Simulation summary

Q: What does r²SCAN+rVV10 give for an N atom (in C4H12GaN2; bonded to 2 C and Ga, and to Hf of the surface; one of 2 alike) of the adsorbed product of the step O-H* + Ga(NMe2)3 → O-Ga(NMe2)2* + HNMe2 on hydroxylated m-HfO2(-111) slab with 2.3 singly coordinated and 2.3 bridge-bonded OH groups per nm² of surface (surface coverage 0.76 nm⁻²) (remark: the product may have lower forms)?
A: The shortest bond length N-C is 1.47 Å, the longest bond length N-C is 1.48 Å, the bond length N-Ga is 1.90 Å, the bond length N-Hf (to the surface) is 2.56 Å and the height above the adsorbate-free surface's top heavy atom is 0.7 Å.

Q: What does r²SCAN+rVV10//rev-vdW-DF2 give for CH3CH(CH3)OH(ads) → CH3CH(CH2)OH(ads) + H(ads) on Ru(0001) at an O precoverage of 9.8 nm⁻² (surface cell area 1.02 nm²) (remark: the same calculation in rev-vdW-DF2 missed its lab check on clean surfaces' barriers; the barrier may be too high, as the path starts above the reactants' lowest state; any barrier to entering the layer is left out)?
A: The energy of the transition state relative to the gas-phase reactant is -0.50 eV.

Task: estimate the harmonic transition-state theory on optB88-vdW//rev-vdW-DF2 result for H2 dissociation (H2* → 2 H*) on Rh(211) with 2.8 preadsorbed CH2CHCH2 per nm² (surface cell area 1.07 nm²) (remark: the same calculation in rev-vdW-DF2 missed its lab check on clean surfaces' barriers; the barrier may be too high, as the path starts above the reactants' lowest state).
Answer: log10 of the backward rate constant in s⁻¹ (300 °C, per site at unit coverages) 7.1 and log10 of the reaction probability per collision from the gas (300 °C, if the layer doesn't block it) -1.6

Task: estimate the DFT-r2SCAN result for a magnesium-on-silicon substitution next to a vanadium-on-silicon substitution in 4H-carborundum (4H structure, net charge +1, Cs-symmetric geometry).
Answer: mean distance from Mg to 4 C neighbours (for the defect's Mg) 2.113 Å and net spin moment 2 μB

Q: What does DFT-r2SCAN give for a Ga atom (bonded to 4 O at 1.83 to 1.85 Å) (the lower in coupling of 2 such) in amorphous oxide with a metal composition of In:Ga:Zn = 1:3:2 (melt-quench model no. 8, without defects) (remark: such values missed their lab check; a learned potential made the glass)?
A: The quadrupole coupling C_Q of ⁷¹Ga is 11.3 MHz and the field-gradient asymmetry η is 0.15.

Task: estimate the r²SCAN-D4//rev-vdW-DF2 result for the sublimation 1/2 In2(C4H7O3)2(Me)4(s) → InC6H13O3(g) (C4H7O3 has SMILES COC(=O)C(C)[O-]) (molecular crystal, space group P21) (remark: the same calculation in rev-vdW-DF2 missed its lab check on differences between like compounds).
Answer: static sublimation energy (no vibrations) 141.2 kJ/mol and sublimation enthalpy at 298 K 134.4 kJ/mol

Task: estimate the RPBE result for titanium disilicide in P6_222 (C40 structure, uniaxial tension along [10-10], all other stress components relaxed).
Answer: true tensile stress (at 1% tensile strain) 2.79 GPa, true tensile stress (at 2.5% tensile strain) 6.58 GPa, true tensile stress (at 5% tensile strain) 11.9 GPa, true tensile stress (at 7.5% tensile strain) 15.9 GPa, true tensile stress (at 10% tensile strain) 18.9 GPa and true tensile stress (at 12.5% tensile strain) 20.9 GPa

Q: What does r²SCAN+rVV10 give for the reaction O-Ta(NMe2)4* + OH → O-Ta(NMe2)3(OH)* + NMe2 (ligand's substitution by a radical; following O-H* + Ta(NMe2)5 → O-Ta(NMe2)4* + HNMe2; the grafted Ta is bonded to one O of the surface) on α-cristobalite SiO2(101) with single silanols (one OH per surface Si) at 4.9 per nm² (1.63 nm² surface cell) (remark: the saddle may be that of another motion)?
A: The Bader charge of the reacting Ta atom at the transition state is 2.81 e, the Bader charge of the reacting N atom at the transition state is -0.81 e and the Bader charge of the reacting O atom at the transition state is -1.22 e.

Task: estimate the r²SCAN+rVV10 result for zinc-blende ZnS(110) with one H2S per top-layer Zn, one in three split into SH and H, with adsorbed MoO2Cl2 (adsorbed without dissociation, 0.82/nm²).
Answer: net Bader charge on the adsorbate -0.21 e and vacuum level shift on adsorption 0.58 eV

Task: estimate the ωB97M-V/SMD//B3LYP-D4 with no outer waters result for the aqueous complexation reaction [TiO(OH)4]²⁻ + C2H5NO2 = [TiO(C2H3NO2)(OH)2]²⁻ + 2 H2O (ligand, in any protonation state: acetohydroxamate) (remark: not checked against measurements, and ωB97M-V/SMD's mean absolute error on binding constants is 9.3 log units).
Answer: log10 of the equilibrium constant at 25 °C 9.0 and standard Gibbs energy of reaction at 25 °C -51.5 kJ/mol

Task: estimate the DFT-HSE06 result for a Si vacancy near the SiO2/Si0.75Ge0.25(001) interface (Si0.75Ge0.25 strained to Si) (interface 1, 7.8 Å into the Si0.75Ge0.25 layer, first shell 1 Ge + 3 Si, EF at the VBM (Si0.75Ge0.25), μ_Si from elemental Si) (remark: one site in one model; not checked against measurements).
Answer: formation energy (charge +2) 4.21 eV, formation energy (charge +1) 3.82 eV, formation energy (charge 0) 3.66 eV, formation energy (charge -1) 4.11 eV and formation energy (charge -2) 4.82 eV

Q: What does B2GP-PLYP-D3(BJ)//ωB97X-D3(BJ) give for the gas-phase ion-pair formation e⁻ + Al(OH)(Me-amd)2 → Al(OH)(Me-amd)⁺ + Me-amd⁻ + e⁻ (Me-amd: N,N'-dimethylacetamidinato) (remark: not checked against measurements)?
A: The thermochemical threshold energy at 0 K is 8.19 eV.

Q: What does PBEsol ΔSCF on r²SCAN+rVV10 geometries give for a B atom (in BClH3N2; bonded to N and Cl, and to N of the surface) of the adsorbed product of the step N-BCl2* + N2H4 → N-BCl(NHNH2)* + HCl (earlier: BCl3 binds at N-H and loses Cl as HCl) on NH2/NH-terminated β-Si3N4(0001) with 6.0 NH2 nm⁻² and 6.0 NH nm⁻² (surface coverage 0.67 nm⁻²) (remark: its lab check passed, but had no case like this; the product may have lower forms)?
A: The core-level B 1s binding energy (from the vacuum level of the adsorbate-free surface, calibrated to one measured line) is 195.19 eV.

Task: estimate the G0W0@ωB97X-D3(BJ)//ωB97X-D3(BJ) result for gaseous SiMeCl2 (name: dichloro(methyl)silicon) (remark: not checked against measurements).
Answer: binding energy of occupied level 1 (counted from the highest, with levels of like energy grouped) 8.8 eV, binding energy of occupied level 2 (counted from the highest, with levels of like energy grouped) 11.9 eV, binding energy of occupied level 3 (counted from the highest, with levels of like energy grouped) 12.2 eV, binding energy of occupied level 4 (counted from the highest, with levels of like energy grouped) 12.7 eV, binding energy of occupied level 5 (counted from the highest, with levels of like energy grouped) 13.1 eV and binding energy of occupied level 6 (counted from the highest, with levels of like energy grouped) 13.6 eV

Q: What does B3LYP-D4/C-PCM with 12 explicit outer waters give for aqueous [Hf(C2H3O2)(OH)2(H2O)4]⁺ (dodecahedral, singlet, ligand bound by 2 carboxyl O; ligand, in any protonation state: acetate)?
A: The mean bond length from Hf to the ligand's carboxyl O is 2.353 Å, the mean bond length from Hf to hydroxide is 2.060 Å, the mean bond length from Hf to water is 2.290 Å, the number of hydrogen bonds donated to the outer waters is 8 and the number of hydrogen bonds accepted from the outer waters is 6.

Task: estimate the TASK on r²SCAN geometries result for AlSb (F-43m) with a substitutional silicon concentration of 1.1×10²¹ cm⁻³ (6.25% of the antimony sublattice) (periodic impurity array (q = 0), undoped r2SCAN+rVV10 latt. params., w/o SOC) (remark: the same calculation in HSE06 missed its lab check).
Answer: optical effective mass of the holes 0.437 m_e and unscreened plasma energy 1.84 eV